Hf2Sb3Te in Pnnm (slab: large) was studied in DFT-r2SCAN, where its r2SCAN-calculated fluorine adsorption energy ΔE_F equals -2.517 eV.
Within DFT-r2SCAN, the (01-12) surface of trigonal NaSr₂Ta₃O₉ in P-3m1, trigonal is found to have a r2SCAN-calculated fluorine adsorption energy ΔE_F of -2.89 eV.
The (10-10) surface of hexagonal Cu₃Sn in P6₃/mmc, hexagonal was studied in DFT-r2SCAN, where its r2SCAN-calculated fluorine adsorption energy ΔE_F equals -0.307 eV.
The (114) surface of D023 HfAl3 in I4/mmm was studied in DFT-r2SCAN, where its r2SCAN-calculated fluorine adsorption energy ΔE_F equals -1.992 eV.
Within DFT-r2SCAN, the (001) surface of tetragonal ZrGa in I4₁/amd, tetragonal is found to have a r2SCAN-calculated fluorine adsorption energy ΔE_F of -2.369 eV.
The (001) surface of tetragonal MgHf₄N₅ in I4/m, tetragonal was studied in DFT-r2SCAN, where its r2SCAN-calculated fluorine adsorption energy ΔE_F equals -2.77 eV.
The (100) surface of TiN was studied in DFT-r2SCAN, where its r2SCAN-calculated fluorine adsorption energy ΔE_F equals -1.659 eV.
Within DFT-r2SCAN, the (101) surface of orthorhombic ScNiSi in Pnma, orthorhombic (slab: large) is found to have a r2SCAN-calculated fluorine adsorption energy ΔE_F of -2.29 eV.
HfNb6Mo2 in C2/m was studied in DFT-r2SCAN, where its r2SCAN-calculated fluorine adsorption energy ΔE_F equals -2.499 eV.
The (110) surface of tetragonal WSi in P4/nmm, tetragonal (slab: large) was studied in DFT-r2SCAN, where its r2SCAN-calculated fluorine adsorption energy ΔE_F equals -1.039 eV.
The (201) surface of Ti4N in Cmmm was studied in DFT-r2SCAN, where its r2SCAN-calculated fluorine adsorption energy ΔE_F equals -3.496 eV.
The (01-11) surface of trigonal TiTaN in P3m1, trigonal was studied in DFT-r2SCAN, where its r2SCAN-calculated fluorine adsorption energy ΔE_F equals -2.473 eV.